## tetragonal Co3NiSi8 (space group I4/mmm), +0.75% [110] uniaxial strain
r²SCAN results
near-Fermi-level density of states (DOS, window half-width ≈ 0.4 eV): 0.259 states/eV per atom

## tetragonal InScPI (space group P4mm), pressure: 3 GPa
r²SCAN results
near-Fermi-level density of states (DOS, window half-width ≈ 0.2 eV): 0.255 states/eV per atom
avg. Fermi velocity vF: 4.149 10⁵ m/s

## elpasolite (K2NaAlF6), (111) biaxial strain, ε = -0.75%
PBE results
εs: 7.1

## tetragonal CsReO4 (space group I4_1/amd)
HSE06@PBE results
computed minimum vertical band gap: 5.852 eV

## monoclinic LiAlW2O8 (space group P2), (100) biaxial strain, ε = -2.25%
PBEsol results
computed minimum vertical band gap: 3.195 eV

## hexagonal Ni4MgGe (space group P-6m2)
PET-OMat-S (machine-learned potential) results
lowest zone-center optical phonon frequency (negative if imaginary): -83.76 1/cm

## TiSn2GeO8 (space group P-1)
rigid-ion Morse (force field) results
volume: 10.9 Å³ per atom

## monoclinic ordered In0.8Al0.2N (space group C2/m), (001) biaxial strain, ε = -1%
GFN1-xTB (tight binding) results
volume: 13.4 Å³ per atom

## NiSi2 (space group I4/mcm)
rVV10 results
near-Fermi-level density of states (DOS, window half-width ≈ 0.2 eV): 0.345 states/eV per atom

## clinopyroxene MgGeO3, with the lattice vectors of MgSiO3
optB88-vdW results
electron effective mass: 0.36 mₑ

## hexagonal AlB2Sb3 (space group P-6m2)
r2SCAN+D4 results
volume: 22.9 Å³ per atom

## rhombohedral Ba2C (space group R-3m), with the lattice vectors of Ba2N
r2SCAN+D3(BJ) results
avg. Fermi velocity vF: 1.743 10⁵ m/s

## rhombohedral HgNO3 (space group R3m)
MACE-MPA-0 (machine-learned potential) results
remark: doubtful: it relaxed to a cell whose proportions differ from the given one's by over 8%
bulk modulus: 20 GPa

## rhombohedral KNbO3, pressure: 2 GPa
MACE-MPA-0 (machine-learned potential) results
arithmetic mean of the Voigt and Reuss shear moduli: 35.86 GPa
Hill-averaged Young's modulus: 97.02 GPa
elastic stiffness coefficient c11: 196.6 GPa
elastic stiffness coefficient c12: 78.97 GPa
elastic stiffness coefficient c13: 57.82 GPa
elastic stiffness coefficient c33: 205.1 GPa

## GeSi5N8 (space group Pm), -0.75% biaxial strain in the (001) plane
GFN1-xTB (tight binding) results
electron effective mass: 0.85 mₑ

## monoclinic Al6P5As (space group Cm)
optB88-vdW results
formation energy per atom: -0.73 eV atom⁻¹

## cubic ordered Al0.75Ga0.25As (space group P-43m), (111) biaxial strain, ε = +1.5%
PBE results
unit-cell parameter a: 5.788 Å
density: 3.859 g/cm³
mean nearest-neighbour (NN) spacing: 2.489 Å
minimum first-shell distance around Ga: 2.502 Å
distance from gallium to the furthest atom in its first coordination sphere: 2.525 Å
out-of-plane strain ε⊥ for the (111) orientation: -0.708 %

## Ge5Sn3 (space group P3m1), -2.4% uniaxial strain along [0001]
PBE results
volume: 27.9 Å³ per atom

## trigonal ordered In0.25Ga0.75Se (space group P3m1), -2.4% [11-20] uniaxial strain
PBE+D3(BJ) results
remark: without LO-TO splitting
highest-frequency Γ mode without LO–TO splitting: 300 1/cm

## orthorhombic ordered Ga0.8Al0.2P (space group Imm2), ε_biax = -1.5% in the (010) plane, all other strains zero
HSE06@PBE results
computed energy band gap: 2.16 eV

## orthorhombic Sn2WCrS8 (space group Pmm2)
PBEsol results
remark: doubtful: the cells may differ in a second way, such as a distortion that only some of them made, so their differences needn't come from the stated change
volume: 19.5 Å³ per atom

## rhombohedral CdSnN2 (space group R3m)
PET-OMAD-S (machine-learned potential) results
formation energy per atom: 0.28 eV atom⁻¹

## Mo2SeS3, sheet, +1.2% uniaxial strain along a shortest lattice vector
PBE results
remark: doubtful
ionization energy: 5.55 eV

## rhombohedral Ta5NbN6 (space group R3), pressure: 6 GPa
PBE results
near-Fermi-level density of states (DOS, window half-width ≈ 0.4 eV): 0.246 states/eV per atom